Crystal	Case	Functional	Remark	Bader charge on Ru in the ground state [e]	Bader charge on Ru in the core-hole state, including the charge of the hole [e]
Ru(0001), with a full layer of H in fcc hollows	surface Ru atom (bonded to 3 H and 9 Ru, and to C of the adsorbate; 0.3 Å above the adsorbate-free surface's top heavy atom) beside intact adsorbed CF3, coverage 0.99 per nm²	r²SCAN on r²SCAN+rVV10 geometries	at best metastable, as a reacted form is lower	0.31	-0.03